Calculated properties

| compound | space group | method | remark | formation energy [eV atom⁻¹] |
|---|---|---|---|---|
| VBiTe | Pmn21 | r2SCAN+rVV10 | not the ground state | -0.23 |